DFT results

Tb2Ge2O7 [P41212], neutral O vacancy
functional: r2SCAN
remark: 4f moments left out
change in total supercell magnetisation on introducing a vacancy: 0.00 Bohr magnetons

Cu3Au-type MgPt3, neutral Mg vacancy (V_Mg)
functional: r2SCAN
change in total supercell magnetisation on introducing a vacancy: 0.00 Bohr magnetons

Ca10VO4(PO4)5F2 [Pm], neutral O vacancy (Vac_O)
functional: r2SCAN
change in total supercell magnetisation on introducing a vacancy: 0.00 Bohr magnetons

silver tungstate [Pnnm], neutral O vacancy (V_O)
functional: r2SCAN
change in total supercell magnetisation on introducing a vacancy: 0.00 Bohr magnetons

MgPtTe [F-43m], neutral Mg vacancy (V_Mg)
functional: r2SCAN
change in total supercell magnetisation on introducing a vacancy: 0.00 Bohr magnetons

MgZn2S3 [Cmc21], neutral Mg vacancy
functional: r2SCAN
change in total supercell magnetisation on introducing a vacancy: 2 Bohr magnetons

Sr3SnSeS3 [R3m], neutral S vacancy
functional: r2SCAN
change in total supercell magnetisation on introducing a vacancy: 0.00 Bohr magnetons

PdPt3Sc4O14 [R-3m], neutral O vacancy
functional: PBEsol
change in total supercell magnetisation on introducing a vacancy: 0.00 Bohr magnetons

ScAlN2 [R-3m], neutral N vacancy (V_N)
functional: r2SCAN
change in total supercell magnetisation on introducing a vacancy: 0.00 Bohr magnetons

Rb2CuNbTe4 [C2], neutral Cu vacancy (V_Cu)
functional: r2SCAN+rVV10
change in total supercell magnetisation on introducing a vacancy: 0.00 Bohr magnetons

MnPaU3N8 [I4mm], neutral N vacancy (V_N)
functional: r2SCAN
change in total supercell magnetisation on introducing a vacancy: 2.97 Bohr magnetons

Sc4Bi3Te [Cmmm], neutral Te vacancy (V_Te)
functional: r2SCAN+rVV10
change in total supercell magnetisation on introducing a vacancy: 0.00 Bohr magnetons

orthorhombic zinc silicon nitride, neutral N vacancy (V_N)
functional: r2SCAN
change in total supercell magnetisation on introducing a vacancy: 1 Bohr magnetons

η-AuSn4 [Ccce], neutral Sn vacancy (V_Sn)
functional: r2SCAN
change in total supercell magnetisation on introducing a vacancy: 0.00 Bohr magnetons

Ti24Nb25Ge23 [Pm], neutral Nb vacancy (V_Nb)
functional: r2SCAN
change in total supercell magnetisation on introducing a vacancy: 0.00 Bohr magnetons

Ca2MgZnAs2Se [R3m], neutral Se vacancy (V_Se)
functional: r2SCAN
change in total supercell magnetisation on introducing a vacancy: 0.00 Bohr magnetons

MgFeO2 [P2_1/c], neutral Fe vacancy (V_Fe)
functional: r2SCAN+U
change in total supercell magnetisation on introducing a vacancy: 6 Bohr magnetons

Na3Mo8N12 [C2/m], neutral N vacancy (V_N)
functional: r2SCAN
change in total supercell magnetisation on introducing a vacancy: 0.00 Bohr magnetons

Cu7Al [Fm-3m], neutral Cu vacancy (V_Cu)
functional: r2SCAN
change in total supercell magnetisation on introducing a vacancy: 0.00 Bohr magnetons

BiSc(BO3)2 [R-3], neutral O vacancy
functional: r2SCAN
change in total supercell magnetisation on introducing a vacancy: 0.00 Bohr magnetons

Zr4InN [P2/m], neutral N vacancy
functional: r2SCAN
change in total supercell magnetisation on introducing a vacancy: 0.00 Bohr magnetons

Gd5Rh11 [P3m1], neutral Rh vacancy
functional: r2SCAN
change in total supercell magnetisation on introducing a vacancy: 0.55 Bohr magnetons

perovskite BaZrS3 [Pnma], neutral S vacancy
functional: r2SCAN+rVV10
change in total supercell magnetisation on introducing a vacancy: 0.00 Bohr magnetons

Al32AsP31 [P-43m], neutral Al vacancy (V_Al)
functional: r2SCAN
change in total supercell magnetisation on introducing a vacancy: 3 Bohr magnetons